Compound  Symmetry  Case  Functional  Remark  Result
clean Al(111)  -  ordered monolayer of the carboxylic acid C7H6O2 (R-COOH → RCOO* + ½ H2, R = phenyl)  BEEF-vdW on rev-vdW-DF2 geometries  not checked against measurements; a thicker slab binds a little more weakly; a small difference, which magnifies errors  grafting energy per additional molecule between grafting densities of 3.63 and 4.15 nm⁻² (negative = favourable) -2.0 eV; grafting energy per additional molecule between grafting densities of 4.15 and 4.84 nm⁻² (negative = favourable) -1.5 eV
amorphous In-Ga oxide (In:Ga = 3:1)  -  In atom (bonded to 6 O; 3.94 Å from the defect) at an O vacancy holding one H (charge +1; as H on metal; the missing O was bonded to 2 In and 2 Ga; nearest metals Ga at 1.9 Å, In at 2.3 Å, Ga at 2.4 Å, In at 2.5 Å and Ga at 3.4 Å)  r²SCAN  such values missed their lab check, which had only other elements; a learned potential made the glass; the structure isn't a minimum in HSE06; includes a lasting rearrangement of the glass  C_Q (e²qQ/h) of ¹¹⁵In -251 MHz; quadrupole asymmetry parameter η 0.56
diamond cubic Si  Fd-3m  Te on Si's site next to interstitial F, charge 0, spin 1/2, about C3v symmetry, nucleus: Si with 1 F at 1.72 Å, 3 Si at 2.36 Å and 1 Te at 2.90 Å, 4.5 Å from the atom with the most spin  DD-PBE0 on HSE06 geometries  the cell is far too small for this state; sensitive to the k-mesh  N↑ − N↓ in the atom's Voronoi cell 0.005 electrons
a-Si₃N₄ with 4.3 NH₂/nm² and 4.3 NH/nm²  -  etch step (*N)2(*NH)Si(OH) + H2O(g) → (*N)2Si(OH)2···*NH2 (H2O adding across the Si-N back bond (to *NH), with a neighbouring group of the surface as the proton's relay), at the Si that starts bonded to O at 1.64, N at 1.71, N at 1.79 and N at 1.86 Å, 1.16 nm² cell  HSE06-D3(BJ)//r2SCAN+rVV10  not checked against measurements; one patch of a glass that a learned potential made; one site of one small amorphous model; the surface is metastable, as it has a lower form  binding energy of the reactant to the surface (negative if bound) -0.75 eV
the reaction SiCl4* → SiCl3* + Cl* on Si-terminated C54-TiSi2(111) precovered with 3.7 CH3CH(CH3)O per nm²  -  1.36 nm² cell  rev-vdW-DF2  the surface itself rearranges; the barrier may be too low, as DFT didn't follow the whole path  stretched Si-Cl bond length in the TS geometry (bond breaking) 2.74 Å; imaginary frequency of the transition state (magnitude, rigid slab) 106 1/cm; net Bader charge on the adsorbate in the activated complex -0.81 e; zero-point energy contribution to the forward activation barrier -0.06 eV
Al₀.₆₇Sc₀.₃₃N in the zinc blende structure with hafnium occupying 8.33% of the cation sites and carbon 8.33% of the anion sites  -  stress-free, one quasi-random Al28Sc16Hf4C4N44 cell  r²SCAN  not checked against measurements  cell length a 4.599 Å
amorphous In-Ga-Zn oxide (In:Ga:Zn = 1:1:2)  -  O atom (bonded to 4 In; 3.96 Å from the defect) at an O vacancy (charge +2; the missing O was bonded to 2 In and 2 Zn; nearest metals Zn at 1.8 Å, In at 2.3 Å, In at 2.3 Å, Zn at 2.8 Å and Ga at 3.3 Å)  HSE06 on r2SCAN geometries  such values missed their lab check; a learned potential made the glass  ¹⁷O quadrupolar coupling constant C_Q 1.12 MHz
GaS monolayer on a polar CuBiP₂S₆ monolayer  -  √3×√3 on 1×1 cells, rotated by 30°, the polar layer strained to fit, as the polar layer's dipole switches from away from GaS to toward it  HSE06-D3(BJ) on r2SCAN+rVV10 geometries  not checked against measurements  Δ[φ(vacuum above) − φ(vacuum below)] 0.614 V
MoO2(acac)2 adsorbed on Mo(321) precovered with 5.4 CH3 per nm²  -  1.67 nm² cell, acac: acetylacetonate  rev-vdW-DF2  this method missed its lab check on clean surfaces; the layer rearranges into a higher form than its reference, and a lower one may exist; an adsorbed state may be short-lived; the search may have missed a lower arrangement of the layer; it binds differently on the clean surface  ΔΔE_ads vs. clean surface (positive = weaker binding) 2.36 eV
Ta2N  P-31m  He migration by the interstitial mechanism  r²SCAN  not checked against measurements; reaching this path from the most stable site may cost more  activation barrier for 3D migration neglecting zero-point vibrational energy 0.62 eV; zero-point-corrected energy barrier to three-dimensional migration 0.60 eV
calcium-doped tetragonal ZrO₂ (space group P42/nmc) with Ca on 6.25% of its cation sites and compensating vacancies on 3.12% of its O sites  -  clamped to the polar phase's (111) plane at 0% biaxial strain, in its own lowest orientation, one quasi-random Zr30Ca2O62 cell  GGA-PBEsol  the same calculation in r2SCAN+rVV10 missed its lab check; the polar phase is strongly distorted  energy relative to the polar orthorhombic Pca2_1 film -15.5 meV per formula unit
B1 tantalum monocarbide  -  Li-on-Ta substitution (LiTa)  GGA-PBEsol  not checked against measurements  ΔEf at a hydrostatic volume change ΔV/V0 = -1.5% -68 meV; ΔEf at a hydrostatic volume change ΔV/V0 = +1.5% 55 meV; E_f(ε) − E_f(0) for biaxial strain ε = -2% in the (001) plane -223 meV; E_f(ε) − E_f(0) for biaxial strain ε = +2% in the (001) plane 73 meV; strain-induced shift in formation energy, uniaxial stress along [100], ε = -1% -38 meV; strain-induced shift in formation energy, uniaxial stress along [100], ε = +1% 19 meV
the reaction Co(CH3N(CH2)CH2CH2N(CH3)CH3)Cl2* → CoCl2* + CH3N(CH2)CH2CH2N(CH3)CH3* on Co/Si-terminated CoSi2(110)  -  -  rev-vdW-DF2  this method missed its lab check  Ea from the adsorbed reactant 0.43 eV
SiH2Cl2 adsorbed on bare amorphous Al2O3  -  coverage 0.90 per nm², reacted: split into SiH2Cl (on O) and Cl (on Al), 1 Si-Cl bond opened  HSE06-D3//r2SCAN+rVV10  not checked against measurements; one small patch, and a learned potential made the glass; other products may be lower  ΔE_ads, reactive, from the gas phase (exothermic < 0) -2.64 eV
SiO2 on Si(001) (model 4)  -  Si atom (bonded to 1 F at 1.57 Å and 3 O at 1.62 to 1.64 Å; bonded to the added F; 3.8 Å into the amorphous SiO2 from the interface) at a Si dangling bond (backed by three O) with added F (charge 0; 4.0 Å into the amorphous SiO2 from the interface) in a stack  HSE06 ΔSCF  atoms' shifts narrowly missed their lab check; one small model of the interface; the frozen core made Si's shifts 12% too large in test molecules  Si 2p core-level shift (CLS) referenced to the same atom in the defect-free cell 0.93 eV
Ge(100)-(2×1) surface made up of H–Ge–Ge–OH dimers with all OH groups on one side of the row  -  band of the Ge-O stretch of OH bonded to Ge (3 modes per cell) at the reacting site before the step O-H* + MoO2Cl2 → O-MoO2Cl* + HCl, 1.3 nm² cell  r2SCAN+rVV10  not checked against measurements  infrared band strength per cell for out-of-plane polarisation 77 km/mol
a-InGaZnO₄ with each replaced O exchanged for 2 F, 7.7 per nm², starting from the bare surface  -  recoil ejection of ZnF from the surface, kick along the outward normal to the group ZnF as a whole with ligands that it shared with its neighbours, which has 1 Zn-O, 3 Zn-F and 1 F-Ga bonds to the surface and whose Zn lies 1.01 Å below the highest atom, 1.16 nm² cell at 0 K, one trajectory after a recoil of 7.113 eV, the departing fragment being the kicked atoms with any ligands that hung on them, less any that have broken away  r2SCAN molecular dynamics  may be off, as the trajectory didn't conserve energy well; a learned potential made the glass  rise of the departing fragment at a time of 14.32 fs 0.56 Å; rise of the departing fragment at a time of 28.79 fs 1.07 Å; rise of the departing fragment at a time of 44.3 fs 1.55 Å; rise of the departing fragment at a time of 61.71 fs 2.01 Å; rise of the departing fragment at a time of 85.71 fs 2.52 Å; rise of the departing fragment at a time of 112.61 fs 3.03 Å
Al₃Hf  I4/mmm, #139  unsupported nanowire of diameter 0.97 nm with its axis along [110], made, D022 structure, 24 atoms per repeat, as Al18Hf6  PBEsol + non-self-consistent spin-orbit coupling on rescaled r2SCAN geometries  -  electronic density of states at the Fermi energy, N(EF) 0.616 states/(eV atom)
(101) surface of α-cristobalite SiO₂ with a single-silanol density of 4.9 nm⁻²  -  C atom (in C8H19HfN2O2; bonded to 2 H, N and C; one of 2 alike) of the adsorbed product of the step O-Hf(NEtMe)3* + AcOH → O-Hf(NEtMe)2(OAc)* + HNEtMe (earlier: Hf(NEtMe)4 binds at O-H and loses NEtMe as HNEtMe), coverage 0.61 per nm²  r2SCAN ΔSCF on r2SCAN+rVV10 geometries  not checked against measurements; the product may have lower forms  C 1s BE shift from C with 2 H, N and C as bonded neighbors in TEMAH vapor -0.26 eV; initial-state part of the C 1s binding-energy shift relative to C bonded to 2 H, N and C in gaseous Hf(NEtMe)4 0.33 eV; final-state part of the C 1s CLS vs. C bonded to 2 H, N and C in gas-phase TEMAH -0.59 eV
reaction Ir(C2H4)2(Cp)* + O* → Ir(cyclo[CCHCHCHCH])(C2H4)2* + OH* on Ir(211)  -  -  r2SCAN+rVV10//rev-vdW-DF2  the same calculation in rev-vdW-DF2 missed its lab check; an adsorbate's ring lies on the surface, and has nearly left its metal; the barrier may be too low, as DFT didn't follow the whole path; the barrier may be far too high, as the path may not begin at the reactant's lowest pose  ETS − EIS, with the reactants adsorbed separately as the initial state 2.16 eV
cubic diamond (carbon)  -  O-Ge pair (OC–GeC), charge -1, C1 symmetry  r²SCAN  -  oxygen–carbon bond distance in the defect center 1.302 Å; total magnetic moment (spin contribution) 1 μB
acetylacetone (enol) adsorbed on GaN(10-10), with one NH2 on each top Ga and one H on each top N  -  coverage 1.01 per nm², reacted: split into C5H7O2 (unbound) and H (on N), 1 O-H bond opened  ωB97M-V//r2SCAN+rVV10  not checked against measurements; other products may be lower  ΔE_ads, reactive, from the gas phase (exothermic < 0) -1.26 eV
amorphous In-Ga-Zn oxide (In:Ga:Zn = 1:3:2)  -  nearest metal to an H on metal at an O vacancy holding one H (charge -1; with two electrons trapped on metals)  HSE06 ΔSCF on r2SCAN geometries  not checked against measurements; a learned potential made the glass; without the cell's charged background, about 0.2 eV higher per unit of positive charge; some sites may ionize in a larger cell; some sites aren't minima in HSE06; some sites include a lasting rearrangement of the glass; most sites are probably less stable than at charge +1  Zn 2p BE shift vs. the defect-free film's Zn mean (average of 9 Zn sites) -0.03 eV; minimum Zn 2p core-level binding-energy shift over 9 Zn sites (relative to the Zn mean in the defect-free film) -0.38 eV; maximum ΔEB(Zn 2p) over 9 Zn-occupied sites, referenced to the mean for Zn in the defect-free film 0.41 eV
bare NiSi(010), in the setting Pnma, whose b is the shortest axis  -  C atom (in C8H24N4Ta; bonded to 3 H and N; one of 8 alike) of reacted Ta(NMe2)5 (split into C8H24N4Ta (on Ni and Si) and C2H6N (on Ni and Si)), coverage 0.44 per nm²  RPBE ΔSCF on r2SCAN+rVV10 geometries  its lab check passed, but had no case like this; the thin slab distorts; the surface is metastable, as it has a lower form; other products may be lower; a charge-transfer final state, so the main line may lie higher  C 1s core-level binding energy (CLBE, Fermi-level reference, aligned to one measured peak) 286.34 eV